Simulation summary

Interstitial H in zinc-blende InP in F-43m (charge +1, no free-carrier scattering) was studied in PBEsol (partly with r2SCAN force constants) + T-matrix and Boltzmann transport (remark: the same calculation in r2SCAN missed its lab check on dopants that give free carriers; the defect's scattering is probably a little low; rough, as an atom is too loosely held to be harmonic), where its threshold defect concentration (lowering the lattice thermal conductivity at 300 K by 10%) equals 1.3e+18 cm⁻³ and its threshold defect concentration (lowering the lattice thermal conductivity at 300 K by 50%) equals 3e+19 cm⁻³. Within HSE06 on r2SCAN geometries, an O atom (neighbours In at 2.07 Å (which has 5 O), In at 2.12 Å (6 O), In at 2.14 Å (5 O), In at 2.45 Å (5 O); 2.38 Å from the defect) at an O vacancy holding one H (charge +1; as H on metal; the missing O was bonded to 3 In and 1 Zn; nearest metals Zn at 1.8 Å, In at 2.1 Å, In at 2.3 Å, In at 2.6 Å and In at 3.4 Å) in non-crystalline In-Zn oxide of metal composition In:Zn = 2:1 (remark: such values missed their lab check; a learned potential made the glass; the sign means little, as η is near 1) is found to have a quadrupole coupling C_Q of ¹⁷O of -2.53 MHz and a field-gradient asymmetry η of 0.98. the gas-phase reaction W(OtBu)6 + NH3 → W(NH2)(OtBu)5 + tBuOH was studied in PBE0-D3(BJ), where its magnitude of the transition state's imaginary frequency equals 115 cm-1, its N-H distance in the transition state (breaking bond) equals 1.101 Å, its W-O distance in the transition state (breaking bond) equals 2.461 Å, its O-H distance in the transition state (forming bond) equals 1.361 Å and its W-N distance in the transition state (forming bond) equals 2.214 Å. A surface N atom (bonded to H and Al, and to Hf of the adsorbate; 0.1 Å above the adsorbate-free surface's top heavy atom) beside the adsorbed product of the step N-H* + N-Hf(NH2)3* → (N)2Hf(NH2)2* + NH3 (earlier: HfCl4 binds at N-H and loses Cl as HCl, then NH3 replaces the grafted group's Cl with NH2, releasing HCl (three times)) on (10-10) surface of AlN with one NH2 group bound to each outermost aluminum atom and one hydrogen atom to each outermost nitrogen atom (coverage 1.08 per nm²) was studied in r2SCAN+rVV10 (remark: the product may have lower forms), where its bond length N-H equals 1.01 Å, its bond length N-Al equals 1.82 Å and its bond length N-Hf (to the adsorbate) equals 2.05 Å. Within ωB97M(2)//PBE0-D3(BJ), the gas-phase reaction PH2(tBu) → PH + isobutane (remark: not checked against measurements) is found to have a reaction enthalpy at 298 K of 198.3 kJ/mol. A vacant Si site (Va(Si)) in 4H-SiC (4H polytype, charge -2, spin 1, on the quasi-cubic site of Si, about Cs symmetry, nucleus: C with 3 Si at 1.82 Å, 3.37 Å from the atom with the most spin, mean of 2 alike) was studied in r2SCAN on HSE06 geometries (remark: not fully relaxed), where its net spin on the atom (in its Voronoi cell) equals 0.503 electrons. Within scalar-relativistic CCSD(T), the isolated neutral Be–Tc diatomic system (lowest electronic state found, head-on collision, by centre-of-mass energy) (remark: not checked against measurements) is found to have a distance of closest approach (at 1 eV) of 1.623 Å, a distance of closest approach (at 3 eV) of 1.472 Å, a distance of closest approach (at 10 eV) of 1.237 Å, a distance of closest approach (at 30 eV) of 1.005 Å, a distance of closest approach (at 100 eV) of 0.759 Å and a distance of closest approach (at 300 eV) of 0.544 Å. Within r2SCAN+rVV10, the etch step *RuO2F + *F → RuO2F2(g) (the Ru is an adatom, and takes F from the terrace) on Ru(0001) bearing 4.0 terrace F per nm² (1.01 nm² cell) (remark: not checked against measurements; a structure isn't fully relaxed) is found to have a reaction energy (to the adsorbed product in its lowest form found) of 0.29 eV and a desorption energy of the gaseous product (from its lowest adsorbed form found) of 5.24 eV. Within rev-vdW-DF2//r2SCAN+rVV10, the removal of one surface atom as SiF4(g) on β-Si3N4(10-10) after N → 3 F substitution at 1.5 sites/nm² on the clean surface (1.32 nm² cell) (remark: not checked against measurements; a rebuilt layer, which a real surface needn't reach; an upper bound) is found to have a removal energy (at the easiest site found, with any ligands taken from the surface) of 9.58 eV. AlHCl2/NiAl(110) with mixed Al/Ni termination was studied in RPBE//rev-vdW-DF2 (remark: the same calculation in rev-vdW-DF2 missed its lab check), where its adsorption energy (negative if bound) equals -1.17 eV and its formation energy (against Al(s), HCl(g) and H2(g)) equals -2.79 eV. Within r2SCAN with semicore states, the 14 Zn atoms in amorphous indium gallium zinc oxide with an atomic ratio of In:Ga:Zn = 2:2:1 (defect-free, quenched sample 3) (remark: such values missed their lab check; a learned potential made the glass) is found to have a mean size of the quadrupole coupling C_Q of ⁶⁷Zn (over all) of 25.6 MHz, a mean size of the quadrupole coupling C_Q of ⁶⁷Zn (over the 8 bonded to 4 O) of 22.9 MHz and a mean size of the quadrupole coupling C_Q of ⁶⁷Zn (over the 3 bonded to 5 O) of 19.2 MHz. Within PBE0-D3(BJ)//ωB97X-D3(BJ), the gas-phase dissociative electron attachment e⁻ + HCOOMe → CH3OCO⁻ + H (parent molecule: methyl formate) (remark: not checked against measurements) is found to have a thermochemical threshold energy at 0 K of 2.97 eV. Within HISS, V_O + 2H near the interface of a-Al2O3 on bixbyite In2O3(001) (4.7 Å into the bixbyite In2O3 from interface 1) (remark: one site in one model; the passivant doesn't stay bonded at the defect; not checked against measurements) is found to have a passivation reaction energy (negative if exothermic) exchanging atoms with H2 molecules (Fermi level at mid-gap of bixbyite In2O3) of -2.23 eV. Within ωB97M-V//ωB97X-D3(BJ), gaseous NbFCl (name: chlorofluoroniobium) (remark: not checked against measurements) is found to have a vertical ionization energy of 8.11 eV, an adiabatic ionization energy of 7.97 eV and a vertical electron affinity of 1.18 eV. Within r2SCAN+rVV10, the reaction Ru(tmm)(CO)3 → Ru(tmm)(CO)2* + CO (Ru(tmm)(CO)3 = tricarbonyl(trimethylenemethane)ruthenium) on wurtzite CoO(0001) with 5.7 bridging OH per nm² (a model of native cobalt oxide) (1.40 nm² cell) (remark: this method missed its lab check on barriers; a lower path may exist) is found to have an activation barrier (from the adsorbed state) of 1.37 eV and a transition-state energy (relative to the separated reactants) of 0.69 eV. Within r2SCAN+rVV10, zinc blende GaN doped with 58.3% Sc on the cation sites (stress-free, one quasi-random Sc28Ga20N48 cell) is found to have a volume per cation site of 26.10 Å³. single rhodium adatom on suspended monolayer SnS2 (1T polytype) without defects was studied in RPBE on r2SCAN+rVV10 geometries (remark: not checked against measurements), where its barrier to pass through the sheet from where it lands equals 2.04 eV. gaseous MoCl5(NHMe) (name: pentachloro(methylamido)molybdenum) was studied in ωB97X-D3(BJ), where its Hirshfeld charge on the Mo atom equals 0.73 e, its least positive Hirshfeld charge on one Cl atom equals -0.19 e, its most positive Hirshfeld charge on one Cl atom equals -0.11 e and its Hirshfeld charge on the methylamido ligand equals 0.06 e. Within LDA, Hf0.5Zr0.5O2:Ce (Pca2₁, Ce on 6.25% of cation sites) ((001) film at -1% biaxial strain, one quasi-random Hf15Zr15Ce2O64 cell, single domain, axis 1 the long one and 3 along the polarization as counted from fluorite) (remark: not checked against measurements) is found to have a piezoelectric constant e33 of -1.43 C/m², a piezoelectric constant e31 of -0.85 C/m², a piezoelectric constant e32 of -1.54 C/m², a piezoelectric constant e15 of -0.02 C/m² and a piezoelectric constant e24 of 0.82 C/m². Within PBEsol ΔSCF on r2SCAN+rVV10 geometries, an O atom (bonded to O, and to Rh of the surface; one of 2 alike) of intact adsorbed O3 on bare Rh(111) (coverage 1.01 per nm²) (remark: not checked against measurements; at best metastable, as a reacted form is lower) is found to have a core-level O 1s binding-energy shift (relative to O bonded to O in gaseous O3, after adding the adsorbate-free surface's work function) of -5.85 eV. Within HSE06-D3(BJ)//r2SCAN+rVV10, the reaction O-H* + Ru(PhEt)(Et-chd) → O-Ru(PhEt)(Et-chd·H)* (Ru(PhEt)(Et-chd) = (1-ethyl-1,4-cyclohexadiene)(ethylbenzene)ruthenium) on amorphous WO3 slab with a surface OH density of 4.1 per nm², modeling the native oxide on tungsten (1.46 nm² cell) (remark: not checked against measurements; its electronic state is in doubt; one patch of a glass that a learned potential made) is found to have a reaction energy (from the separated reactants to the adsorbed products) of -1.65 eV. Within PBEsol ΔSCF on r2SCAN+rVV10 geometries, a surface Hf atom (bonded to 6 O; 0.9 Å below the adsorbate-free surface's top heavy atom) beside reacted MeOH (split into CH3O (on Hf) and H (on O)) on pristine monoclinic HfO2(001) (coverage 0.95 per nm²) (remark: its lab check passed, but had no case like this; the surface is metastable, as it has a lower form; its calibration, in a metal, may not carry over; other products may be lower; less sure for a transition metal in a compound) is found to have a core-level Hf 4f7/2 binding energy (from the vacuum level of the adsorbate-free surface, calibrated to one measured line) of 21.88 eV. Within transition-state theory on rev-vdW-DF2//r2SCAN+rVV10, the reaction O-H* + RuO4 → O-RuO3(OH)* at a full inhibitor layer of acetic acid (bound by AcOH + OH* → C2H3O2* + H2O; 3.4 per nm²), less one molecule per cell, on amorphous SiO2 surface with an OH density of 4.1 nm⁻² (1.45 nm² cell, gas at 10 Pa) (remark: not checked against measurements; one patch of a glass that a learned potential made; the slab has a lower form; with estimated vibrations) is found to have a log10 of the rate constant of the reaction from the adsorbed state in s⁻¹ (250 °C) of 0.4. A Zn atom (bonded to 5 O; 3.49 Å from the defect) at an O vacancy (charge 0; the missing O was bonded to 3 In and 2 Zn; nearest metals In at 1.5 Å, Zn at 2.2 Å, Zn at 2.3 Å, In at 2.6 Å and In at 2.6 Å) in non-crystalline In-Zn oxide of metal composition In:Zn = 1:5 was studied in r²SCAN (remark: not checked against measurements; a learned potential made the glass; with the core hole its sign may differ), where its initial-state Zn 1s binding-energy shift (relative to its element's mean in the defect-free film) equals -0.50 eV and its initial-state Zn 1s binding-energy shift (relative to the same atom without the defect) equals -0.09 eV. Within HSE06+D3(BJ), an undercoordinated O with one Al neighbor near the interface of amorphous Al2O3 on monolayer WSe2 (1.0 Å into the amorphous Al2O3 from interface 2) (remark: one site in one model) is found to have a net spin moment (charge state +1) of 0.00 μB, a length of the O atom's shortest bond, to Se (charge state +1) of 1.754 Å and an intrinsic atomic orbital (IAO) charge of the O atom (charge state +1) of -0.82 e. Within optB86b-vdW, a 2 QL α-In2Se3 film (octahedral sides in, tetrahedral sides out) sheared from AbBcA BaCcB to AbBcA CbAaC stacking order (under a vertical pressure of 8 GPa, sites lettered from the bottom, anions in capitals) (remark: not checked against measurements; rough, as the gap is nearly or fully closed; a layer's own planes slip at some shifts, so it may keep its form only by symmetry; the stacking is a saddle in r2SCAN+rVV10 once the layers' own planes may shear) is found to have a change in the electrostatic potential step (vacuum above minus below) of -154.9 mV and a switchable 2D polarization (half the magnitude of the change in the vertical dipole per area) of 0.686 pC/m. the gas-phase reaction IrF5 → IrF4 + F was studied in a collision-limit estimate on r2SCAN-D4//PBE0-D3(BJ) (remark: not checked against measurements), where its log10 of an upper bound on the high-pressure rate constant in s⁻¹ (200 °C) equals -5.8, its log10 of an upper bound on the high-pressure rate constant in s⁻¹ (300 °C) equals -1.9 and its log10 of an upper bound on the high-pressure rate constant in s⁻¹ (400 °C) equals 0.8. Within PBEsol on r2SCAN geometries, Ag on Os's site at the I2 stacking fault on (0001) in Os in P6_3/mmc (remark: not checked against measurements; the reference site may not be converged) is found to have a segregation energy (on the site nearest the fault plane, negative if bound) of -0.717 eV. polar orthorhombic (Pca21) Hf0.5Zr0.5O2 ((111) film at +1% biaxial strain, one quasi-random Hf16Zr16O64 cell, single domain, axis 1 the long one and 3 along the polarization as counted from fluorite) was studied in PBEsol (remark: not checked against measurements), where its elastic constant C11 equals 351 GPa, its elastic constant C22 equals 380 GPa, its elastic constant C33 equals 373 GPa, its elastic constant C23 equals 123 GPa, its elastic constant C13 equals 103 GPa and its elastic constant C12 equals 133 GPa. Within r²SCAN, Cu on C's site in C in Fd-3m (in its lowest form at each charge) is found to have a relaxation volume (charge -1, Fermi level at the valence band top) of 9.3 Å³, a relaxation volume (charge -1, Fermi level at the conduction band bottom) of 8.5 Å³, a slope of the formation energy with tensile biaxial strain in the (001) plane (charge -1, Fermi level at the valence band top, minimum over orientations) of -525 meV/%, a slope of the formation energy with tensile biaxial strain in the (001) plane (charge -1, Fermi level at the valence band top, maximum over orientations) of -440 meV/%, a slope of the formation energy with tensile strain under uniaxial stress along [110] (charge -1, Fermi level at the valence band top, minimum over orientations) of -333 meV/% and a slope of the formation energy with tensile strain under uniaxial stress along [110] (charge -1, Fermi level at the valence band top, maximum over orientations) of -186 meV/%. Within r2SCAN with semicore states, an O atom (bonded to 2 In and 1 Ga at 1.81 to 2.09 Å) in amorphous In-Ga-Zn oxide (In:Ga:Zn = 2:1:1) (defect-free, quenched sample 5) (remark: such values missed their lab check; a learned potential made the glass) is found to have a quadrupole coupling C_Q of ¹⁷O of 4.37 MHz. Within HSE06 on r2SCAN geometries, a Zn atom (bonded to 4 O; to 3 O without the defect; 2.83 Å from the defect) at interstitial H (charge -1; as a hydroxyl; nearest metals Zn at 2.6 Å, Zn at 2.7 Å, Zn at 2.8 Å, In at 2.9 Å and In at 3.3 Å) in InGaZnO4 quenched into the amorphous state at 270 K ps⁻¹ (remark: such values missed their lab check; a learned potential made the glass; metals trap two of the electrons, and in HSE06 such forms are almost never as stable as charge +1; includes a lasting rearrangement of the glass) is found to have a quadrupole coupling C_Q of ⁶⁷Zn of -34.9 MHz.